Calculated properties

1. an O vacancy with added H and Cl near the interface of SiO2 on Si(001) (model 2), 0.8 Å into the Si from interface 1: TASK (remark: one site in one model; one charge is only metastable; the same calculation in HSE06 missed its lab check) (+2/+1) charge transition level above the Si VBM -0.01 eV, (+2/0) charge transition level above the Si VBM -0.75 eV, (+1/0) charge transition level above the Si VBM -1.48 eV
2. regular Si-Si bond with an added F atom near the Si4O5N2/Si(001) interface, d_int = 0.1 Å (in a-Si4O5N2, from interface #2): HSE06 (remark: one site in one model; the defect moves or rebonds away from this site; includes a wider rearrangement of the stack; its depth differs with its charge; this method missed its lab check) (0/-1) charge transition level above the Si VBM 0.68 eV
3. interstitial Si near the interface of HfO2/SiO2 on Si(001), 1.7 Å into the amorphous SiO2 from interface 2, the first interface of SiO2 with HfO2, bonded to 2 O at charge +2, bonded to 3 O + 1 Si at charge 0: r2SCAN (remark: one site in one model; one charge is only metastable; includes a wider rearrangement of the stack; not converged with the cell's size; the same calculation in HSE06 missed its lab check) (+2/+1) charge transition level above the Si VBM 0.92 eV
4. interstitial H near the Si(001)/HfO2 interface, 0.5 Å into the Si from interface 2, the lower (001) face of Si against HfO2, bonded to 1 O at charge +1, bonded to 2 Hf at charge -1: TASK (remark: one site in one model; one charge is only metastable; its depth differs with its charge; the same calculation in HSE06 missed its lab check) (+1/0) charge transition level above the Si VBM 1.92 eV, (0/-1) charge transition level above the Si VBM -0.41 eV
5. interstitial H near the Si(001)/Si2N2O interface, d = 2.7 Å into Si from interface 1, N-bonded (1) for q = +1, Si-bonded (1) for q = -1: r2SCAN (remark: one site in one model; one charge is only metastable; its depth differs with its charge; the same calculation in HSE06 missed its lab check) (+1/0) charge transition level above the Si VBM 0.89 eV
6. interstitial H near the interface of ZrO2/SiO2 on Si(001), 0.4 Å into the amorphous ZrO2 from interface 2, the first interface of SiO2 with ZrO2, bonded to 1 O at charge +1, bonded to 2 Zr at charge -1: HSE06 (remark: one site in one model; one charge is only metastable; includes a wider rearrangement of the stack; the H stays a proton, with its electrons on the stack's own atoms; this method missed its lab check) (+1/0) charge transition level above the Si VBM 1.70 eV, Ec − E(+1/0), Si -0.58 eV, ε(+1/0) − E_VBM, a-SiO2 5.17 eV, E_CBM(a-SiO2) − ε(+1/0) 2.30 eV, ε(+1/0) − E_VBM, a-ZrO2 4.80 eV, E_CBM(a-ZrO2) − ε(+1/0) 0.26 eV
7. interstitial H near the Si(111)/Si3N4 interface, 3.1 Å from interface 2 in a-Si3N4, bonded to 2 Si for q = +1 and to 1 Si for q = -1: HISS (remark: one site in one model; one charge is only metastable; includes a wider rearrangement of the stack; not converged with the cell's size; its depth differs with its charge; the same calculation in HSE06 missed its lab check) (+1/-1) charge transition level above the Si VBM 1.62 eV
8. near-interfacial V_Si center in an Al2O3-on-Si(001) stack, interface 1: upper (001) face of Si next to Al2O3, distance into Si: 8.6 Å, site coordination: 4 Si: HISS (remark: one site in one model; a nearby site is lower; a lower state of another sort isn't counted; the defect moves or rebonds away from this site; the same calculation in HSE06 missed its lab check) (0/-1) charge transition level above the Si VBM 0.83 eV